Computed values

GaInS3 [R3m, no. 160] | vdW-DF2 (remark: doubtful) | hole mass (harmonic mean over directions): 0.956 m_e
In3NaSb2Te2 [P-4m2, no. 115] | SCAN+rVV10 (remark: doubtful: the gap is so narrow that the bands may be inverted) | hole mass (harmonic mean over directions): 0.119 m_e
LiCN [Pnma], +3.6% shear strain between [001] and [010] | r2SCAN meta-GGA (remark: doubtful: two programs disagree under PBEsol) | hole mass (harmonic mean over directions): 6.512 m_e
AlGa4P5 [R3m, no. 160], +0.8% biaxial strain parallel to (0001) | r2SCAN meta-GGA | hole mass (harmonic mean over directions): 0.248 m_e
RuN3O3Cl [P6_3mc, no. 186] | mTASK | hole mass (harmonic mean over directions): 2.586 m_e
C18H15BrF3NO [P1, no. 1] | r2SCAN+rVV10 (remark: doubtful) | hole mass (harmonic mean over directions): 4.298 m_e
ZnHg2MgTe4 [P-4m2, no. 115], under uniaxial strain of +0.5% in the [001] direction | r2SCAN+rVV10+SOC | hole mass (harmonic mean over directions): 0.108 m_e
RbClF [I4/mmm] | DFT-LDA (remark: doubtful) | hole mass (harmonic mean over directions): 3.656 m_e